Computed values

La$_2$Pd$_4$CuGe$_3$ [P-4m2] | r2SCAN | quadrupole coupling size (Cu): 21.3 MHz | highest NQR line (Cu): 10.7 MHz
KNiRhBr6 [P312] | r2SCAN+U+rVV10 | quadrupole coupling size (Ni): 1.91 MHz | highest NQR line (Ni): 0.953 MHz | field gradient Vzz (Rh): 1.13 ×10²¹ V/m² | field gradient's asymmetry (Rh): 0.00 | field gradient Vzz (Br): 33.0 ×10²¹ V/m² | field gradient's asymmetry (Br): 0.92
RuCuZnGa [Pmmm] | r2SCAN | quadrupole coupling size (Cu): 26.9 MHz | highest NQR line (Cu): 13.9 MHz | field gradient Vzz (Zn): 5.38 ×10²¹ V/m² | field gradient's asymmetry (Zn): 0.17 | quadrupole coupling size (Zn): 15.9 MHz | highest NQR line (Zn): 4.74 MHz
CuV$_2$Se$_4$ [Fd-3m] | r2SCAN | quadrupole coupling size (V): 4.34 MHz | highest NQR line (V): 0.923 MHz | field gradient Vzz (Se): 3.04 ×10²¹ V/m² | field gradient's asymmetry (Se): 0.94
RbBaPaO4 [I4mm] | r2SCAN | quadrupole coupling size (Ba): 61.6 MHz | highest NQR line (Ba): 30.8 MHz | field gradient Vzz (Pa): -7.59 ×10²¹ V/m² | field gradient's asymmetry (Pa): 0.00
Ca$_2$NiPd$_3$As$_4$ [P-4m2] | r2SCAN | quadrupole coupling size (Ni): 1.14 MHz | highest NQR line (Ni): 0.570 MHz
ordered LaPdSb$_{0.5}$P$_{0.5}$ [P-6m2] | r2SCAN | quadrupole coupling size (Sb): 61.9 MHz | highest NQR line (Sb): 18.6 MHz | field gradient Vzz (P): -5.10 ×10²¹ V/m² | field gradient's asymmetry (P): 0.00
LiScS2 [R-3m] | r2SCAN | quadrupole coupling size (Sc): 0.250 MHz | highest NQR line (Sc): 0.054 MHz | field gradient Vzz (S): -0.27 ×10²¹ V/m² | field gradient's asymmetry (S): 0.00 | quadrupole coupling size (S): 0.456 MHz | highest NQR line (S): 0.228 MHz
CsKAs2P [Fmmm] | r2SCAN+rVV10 | quadrupole coupling size (K): 1.71 MHz | highest NQR line (K): 0.855 MHz | field gradient Vzz (As): -19.7 ×10²¹ V/m² | field gradient's asymmetry (As): 0.61 | quadrupole coupling size (As): 148 MHz | highest NQR line (As): 78.5 MHz
La$_2$CuAs$_3$O [Pnma] | r2SCAN | quadrupole coupling size (O): 0.484 MHz | highest NQR line (O): 0.145 MHz
Sr$_2$Pd$_6$ZnSi [C2/m] | r2SCAN | quadrupole coupling size (Zn): 28.0 MHz | highest NQR line (Zn): 8.29 MHz | field gradient Vzz (Si): -4.69 ×10²¹ V/m² | field gradient's asymmetry (Si): 0.02
Cs2KP [P63/mmc] | r2SCAN+rVV10 | quadrupole coupling size (K): 6.82 MHz | highest NQR line (K): 3.41 MHz | field gradient Vzz (P): 0.41 ×10²¹ V/m² | field gradient's asymmetry (P): 0.00